{"formula": "Ga7Pt2Sc", "sg": "I4/mmm, #139", "case": "+2.4% biaxial strain in the (110) plane", "xc": "DFT-r2SCAN", "a-axis lattice constant [Å]": 4.205, "length of lattice vector c [Å]": 20.01, "volumetric mass density [g/cm3]": 8.677, "mean nearest-neighbour (NN) spacing [Å]": 2.621, "d_min(Pt–first shell) [Å]": 2.525, "maximum first-shell bond length around platinum [Å]": 2.629}
{"formula": "NiPd2Rh7", "sg": "C2, #5", "case": "-0.8% biaxial strain in the (001) plane", "xc": "DFT-PBEsol", "a-axis lattice constant [Å]": 4.579, "b lattice parameter [Å]": 13.26, "length of lattice vector c [Å]": 4.633, "volumetric mass density [g/cm3]": 12.39, "mean nearest-neighbour (NN) spacing [Å]": 2.600, "d_min(Ni–first shell) [Å]": 2.587}